formula	case	theory	remark	result
Ag in place of one Al atom in the top plane of the Al/Rh-terminated RhAl(110) surface	-	rev-vdW-DF2	this method missed its lab check on pure metals	E_sub (Ag replacing Al, solid Ag and Al as references) 1.90 eV; ΔE_seg (this site minus the equivalent site at 4.3 Å depth) -0.86 eV
Al on Nb's site in amorphous Ni60Nb40	mean over sites	PBEsol on r2SCAN geometries	not checked against measurements; a learned potential made the glass; only 2 sites gave a value	ΔE_sub, reference: bulk Al, bulk Nb -0.52 eV